{"compound": "tetragonal Mg1 Na2 Se4 Sn1", "space_group": "I-4, #82", "system": "substitutional lithium on the sodium site (site 1 of 2), 1 out of 8", "method": "DFT (PBEsol)", "unit-cell parameter a [Å]": 6.822, "lattice constant c [Å]": 9.672, "⟨d⟩ from the doped site to its 4 NNs [Å]": 2.605, "atomic volume change ΔΩ/Ω_0 [%]": -1.831}
{"compound": "Sn2GeSi2", "space_group": "C2/m", "system": "Ga substituting for Ge, 1 in 6", "method": "DFT (r2SCAN)", "unit-cell parameter a [Å]": 7.208, "b-axis length [Å]": 4.161, "lattice constant c [Å]": 17.59, "⟨d⟩ from the doped site to its 4 NNs [Å]": 2.523, "atomic volume change ΔΩ/Ω_0 [%]": -0.322}
{"compound": "tetragonal Ge1 S2", "space_group": "I-42d, #122", "system": "substitutional iron on the germanium site, 1 out of 16", "method": "hybrid DFT (HSE06)", "unit-cell parameter a [Å]": 5.754, "lattice constant c [Å]": 8.930, "⟨d⟩ from the doped site to its 4 NNs [Å]": 2.217, "atomic volume change ΔΩ/Ω_0 [%]": -0.135}
{"compound": "tetragonal Cl2 Cs1", "space_group": "I4/mmm, #139", "system": "substitutional barium on the cesium site, 1 out of 10", "method": "hybrid DFT (HSE06)", "unit-cell parameter a [Å]": 4.754, "lattice constant c [Å]": 22.01, "atomic volume change ΔΩ/Ω_0 [%]": -3.358}
{"compound": "NbAu2", "space_group": "P6/mmm", "system": "Ta substituting for Nb, 1 in 9", "method": "DFT (r2SCAN)", "unit-cell parameter a [Å]": 4.660, "lattice constant c [Å]": 2.744, "⟨d⟩ from the doped site to its 14 NNs [Å]": 2.981, "atomic volume change ΔΩ/Ω_0 [%]": -0.057}
{"compound": "cubic F6 Hf1 Mn1", "space_group": "Fm-3m, #225", "method": "DFT (r2SCAN)", "unit-cell parameter a [Å]": 8.207}
{"compound": "tetragonal Hf2 Rh1 Ru1", "space_group": "P4/mmm, #123", "method": "DFT (r2SCAN)", "unit-cell parameter a [Å]": 3.245, "lattice constant c [Å]": 6.428, "mass density [g/cc]": 13.76, "⟨d_NN⟩ [Å]": 2.800, "separation of the closest pair of atoms [Å]": 2.798}
{"compound": "monoclinic Ba12 Ni4 O15 Si1", "space_group": "C2, #5", "method": "hybrid DFT (HSE06)", "unit-cell parameter a [Å]": 13.72, "b-axis length [Å]": 7.954, "lattice constant c [Å]": 12.25}
{"compound": "trigonal Cd1 Mg1 Se3 Zn1", "space_group": "P3m1, #156", "method": "DFT (r2SCAN)", "unit-cell parameter a [Å]": 4.176, "lattice constant c [Å]": 20.58}
{"compound": "orthorhombic Al1 Au1 La1", "space_group": "Imm2, #44", "method": "DFT (r2SCAN)", "unit-cell parameter a [Å]": 4.649, "b-axis length [Å]": 7.717, "lattice constant c [Å]": 7.917, "mass density [g/cc]": 8.485, "⟨d_NN⟩ [Å]": 2.855, "separation of the closest pair of atoms [Å]": 2.689}
{"compound": "monoclinic ordered WGe0.5Si1.5", "space_group": "P21/m, #11", "method": "DFT (r2SCAN)", "unit-cell parameter a [Å]": 4.563, "b-axis length [Å]": 4.584, "lattice constant c [Å]": 7.930}
{"compound": "rhombohedral La3 Ru2", "space_group": "R-3c, #167", "system": "substitutional zirconium on the lanthanum site, 1 out of 18", "method": "DFT (r2SCAN)", "unit-cell parameter a [Å]": 7.217, "lattice constant c [Å]": 18.66, "⟨d⟩ from the doped site to its 4 NNs [Å]": 2.651, "atomic volume change ΔΩ/Ω_0 [%]": -1.757}